{"compound": "F–Si(CH2)–O–Si–OCH3 dimers at +2% strain", "method": "GGA-PBE", "strain and crowding energy [eV per dimer]": 0.72, "ionisation energy [eV]": 4.45}
{"compound": "H–Si–Si(NH)–H dimer with oxygen inserted into the dimer bond", "method": "GGA-PBE", "strain and crowding energy [eV per dimer]": 1.03}